DFT results

Task: estimate the LAK ΔSCF on r2SCAN geometries result for an O atom (neighbours Ga at 1.85 Å (which has 5 O), Ga at 1.90 Å (5 O), Ga at 1.91 Å (5 O)) in low-density non-crystalline InGaZnO4 (mass density 4.75 g/cm³) (defect-free, quenched sample 5) (remark: not checked against measurements; a learned potential made the glass).
Answer: O 1s core-level shift (CLS) from the mean O binding energy in the pristine film -0.16 eV

Q: What does HSE06 ΔSCF on r2SCAN+rVV10 geometries give for an O atom (in C4H10OSi; bonded to C and Si; accepting an H bond from O) of the adsorbed product of the step O-H* + O-Si(nPr)(OMe)2* → (O)2Si(nPr)(OMe)* + MeOH (earlier: Si(nPr)(OMe)3 binds at O-H and loses OMe as MeOH) on a-SiO2 (4.1 OH/nm²) (coverage 0.69 per nm²) (remark: not checked against measurements; one small patch, and a learned potential made the glass; the surface is metastable, as it has a lower form; the product may have lower forms)?
A: The core-level O 1s binding-energy shift (relative to O bonded to C and Si in gaseous Si(nPr)(OMe)3) is 0.64 eV.

Q: What does HSE06 ΔSCF on r2SCAN+rVV10 geometries give for an O atom (bonded to C, and to Hf of the surface) of intact adsorbed Mo(CO)6 on fluorinated monoclinic HfO2(-111), with 18.3 F per nm² (coverage 0.76 per nm²) (remark: not checked against measurements; the surface is metastable, as it has a lower form; a bond of the surface opens)?
A: The core-level O 1s binding-energy shift (relative to O bonded to C in gaseous hexacarbonylmolybdenum) is -0.07 eV.

Task: estimate the r2SCAN ΔSCF on HSE06 geometries result for an O atom (bonded to 2 Si at 1.63 to 1.65 Å with an angle of 141°; 4.1 Å from the defect's centre; 0.8 Å into the amorphous SiO2 from the interface) at a Si dangling bond (backed by three Si, a centre of the Pb family) (charge +1; 1.3 Å into the Si from the interface) in a stack of SiO2 on Si(111) (remark: atoms' shifts narrowly missed their lab check; one small model of the interface; a final state kept from drawing electrons into an empty level).
Answer: O 1s binding energy shift relative to the average inside the defect-free amorphous SiO2 -0.72 eV

Task: estimate the r2SCAN ΔSCF on HSE06 geometries result for an O atom (bonded to 2 Si at 1.64 to 1.65 Å with an angle of 152°; 1.6 Å from the defect's centre; 0.1 Å into the Si from the Si/SiO2 interface at the channel's lower face) at a Si dangling bond (backed by two Si and one O) (charge 0; spin moment 1 μB; 0.6 Å into the Si from the Si/SiO2 interface at the channel's lower face) in a stack of HfO2/SiO2 on Si(001) (model 2) (remark: atoms' shifts narrowly missed their lab check; one small model of the interface; the mean of any spin-split line).
Answer: E_B(O 1s, with defect) − E_B(O 1s, same atom without defect) -0.08 eV

Task: estimate the PBEsol ΔSCF on r2SCAN+rVV10 geometries result for an O atom (bonded to H and C, and to Al of the surface) of intact adsorbed EtOH on bare α-Al2O3(0001) (coverage 0.73 per nm²) (remark: not checked against measurements).
Answer: core-level O 1s binding-energy shift (relative to O bonded to H and C in gaseous EtOH) 1.04 eV

Q: What does PBEsol ΔSCF on r2SCAN+rVV10 geometries give for an O atom (in C4H10AlO; bonded to C and Al, and to Si of the surface) of reacted AlMe2(OiPr) (split into C4H10AlO (on Co and Si) and CH3 (on Si)) on bare CoSi2(111), ending in a Si-Co-Si trilayer (coverage 0.91 per nm²) (remark: not checked against measurements; other products may be lower)?
A: The core-level O 1s binding-energy shift (relative to O bonded to C and Al in gaseous AlMe2(OiPr), after adding the adsorbate-free surface's work function) is 0.81 eV.

Q: What does r2SCAN ΔSCF give for an O atom (neighbours Zn at 1.91 Å (which has 4 O), In at 2.03 Å (4 O), In at 2.12 Å (5 O)) in amorphous In-Ga-Zn oxide (In:Ga:Zn = 3:1:2) (defect-free, quenched sample 3) (remark: not checked against measurements; a learned potential made the glass)?
A: The O 1s core-level shift (CLS) from the mean O binding energy in the pristine film is -0.04 eV.